[DFT-PBEsol] Ti2PtAl3 (space group P6_3/mmc, No. 194): net moment = 0.0 μB/atom
[r²SCAN+SOC] rutile-type tungsten dioxide: theoretical band gap = 0.0 eV
[DFT-r2SCAN] RbC2O2 (space group P-1, No. 2), N(C) defect, 1 out of 12: lattice constant a = 4.528 Å, lattice constant b = 6.396 Å, lattice constant c = 6.215 Å, mean distance from the doped site to its nearest neighbour = 1.323 Å, change in volume per atom = -0.005 %
[DFT-r2SCAN] RbNdO2(11-20) surface (space group R-3m, No. 166), 3.6 Å slab: net moment = 0.8 μB/atom
[rev-vdW-DF2] Pt9InSn2 (space group P4/mmm, No. 123), neutral Va(Sn) defect, 24 atoms/cell: density of states within about 0.4 eV of the Fermi level = 0.660 states/eV per atom
[MACE-MPA-0 (machine-learned potential)] MoCoNiSi3 (space group Pm, No. 6): transverse speed of sound in a polycrystal = 3.072 km/s, elastic Debye temperature = 429.1 K
[PBE0-1/3] Hg5O4Cl2 (space group Ibam, No. 72), neutral Va(Hg) defect (site 1 of 3), 44 atoms/cell: theoretical gap between filled and empty levels = 1.727 eV, net spin moment of the cell = 2 μB, largest spin moment on one atom = 0.787 μB
[DFT-r2SCAN] ZrCu2Zn (space group Fm-3m), (110) surface, 6.5 Å film: surface energy = 1.8 J/m2
[DFT-PBEsol] Y3CTe (space group Cmcm, No. 63), Gd(Y) defect (14-fold site), 1 out of 18 (remark: doubtful: the cells may be in different spin or electronic states, so their differences needn't come from the stated change): density of states within about 0.4 eV of the Fermi level = 0.754 states/eV per atom
[r²SCAN+D3(BJ)-ATM] Y3PtIn3Sn2 (space group P-62m, No. 189): density of states within about 0.2 eV of the Fermi level = 0.550 states/eV per atom
[r²SCAN+SOC] NbIr4Al5(110) surface (space group P4/mmm, No. 123), 8.4 Å slab: density of states within about 0.2 eV of the Fermi level = 0.407 states/eV per atom
[r²SCAN+rVV10] tau-manganese aluminum, Cr(Al) defect, 1 out of 16 (remark: doubtful): density of states within about 0.4 eV of the Fermi level = 0.538 states/eV per atom, spin polarisation near the Fermi level = -40.87 %, net spin moment of the cell = 39.79 μB, largest spin moment on one atom = 3.185 μB